{"compound": "Sc2Nb2O7", "space_group": "C2/m, no. 12", "method": "DFT (LDA)", "remark": "doubtful: it includes the strain energy of another functional's geometry", "formation energy from the elements [eV per atom]": -3.26}
{"compound": "NbTi5C3N3", "space_group": "P4mm", "method": "DFT (LDA)", "formation energy from the elements [eV per atom]": -1.50}
{"compound": "LaCuOS", "space_group": "P4/nmm, no. 129", "method": "DFT-HSE06", "formation energy from the elements [eV per atom]": -2.23}
{"compound": "In4As3Sb", "space_group": "R3m", "method": "DFT (LDA)", "formation energy from the elements [eV per atom]": -0.17}
{"compound": "LiIrS2", "space_group": "P63/mmc, no. 194", "method": "PET-OMAD-S (machine-learned potential)", "formation energy from the elements [eV per atom]": -0.71}
{"compound": "Ga7P2As2Sb3", "space_group": "I-4m2, no. 119", "method": "DFT-PBEsol", "formation energy from the elements [eV per atom]": -0.21}
{"compound": "LiAg2NbSe2S2", "space_group": "P2, no. 3", "method": "PET-OMat-S (machine-learned potential)", "formation energy from the elements [eV per atom]": -0.69}
{"compound": "MgHfIrRh", "space_group": "F-43m, no. 216", "method": "DFT (LDA)", "formation energy from the elements [eV per atom]": -0.86}